Simulation summary

| compound | space group | case | functional | relative coherence contribution to the lattice thermal conductivity at room temperature (BTE, r2SCAN+U, mass of one element modified) [%] | ratio of four-phonon to total scattering for heat-transporting modes at room temperature in an r2SCAN+U BTE calculation with the mass of one atomic species altered [%] | phonon MFP at 50% κL accumulation at room temperature from the r2SCAN+U BTE with the atomic mass of one element modified [nm] | κ_lat(300 K) along the a axis from the BTE with r2SCAN+U force constants and mass substitution on one element [W/m-K] | r2SCAN+U phonon thermal conductivity in the b direction at room temperature from the Boltzmann transport equation with one element's atomic mass changed [W/m-K] | phonon thermal conductivity in the c direction at room temperature from the BTE with r2SCAN+U force constants and an artificial mass for one element [W/m-K] |
|---|---|---|---|---|---|---|---|---|---|
| delafossite CuScO2 | R-3m | temperature: 300, grain: 20, mass of: Sc, mass: 27.0 | Boltzmann equation in r²SCAN+U, with Sc's mass set to 27 | 0.74 | 14.4 | 41.7 | 26.31 | 26.31 | 36.53 |